Computed values

| compound | space group | system | functional | energy of defect formation with the Fermi level at the gap centre [eV] |
|---|---|---|---|---|
| Nb2Ir2GaSb | I-42d | As on Sb's site, in the growth that favours it most | r2SCAN with HSE06 band edges | 0.12 |